compound  space group  case  theory  result
alpha-quartz SiO2  P3221  interstitial Li  the study of a defect (r²SCAN, against HSE06's band edges, with one trapped carrier's self-interaction removed)  defect formation energy for a midgap Fermi level, minimized over the allowed atomic chemical potentials -0.40 eV; formation energy of the interstitial with the Fermi level at midgap, referenced to the pure element -1.82 eV
RbCuO  I4/mmm  hydrogen interstitial (H(i))  the study of a defect (r²SCAN, against HSE06's band edges)  defect formation energy for a midgap Fermi level, minimized over the allowed atomic chemical potentials 1.71 eV; formation energy of interstitial H⁺ with the Fermi level at the valence band maximum 0.01 eV